1. formation of adsorbed carbon and boron atoms from adsorbed BC on silicon-terminated NiSi2(111): rev-vdW-DF2 B-C distance in the transition state (breaking bond) 2.48 Å, magnitude of the transition state's imaginary frequency (rigid slab) 207 cm-1, net Bader charge on the adsorbate in the transition state -2.53 e, zero-point correction to the forward barrier -0.05 eV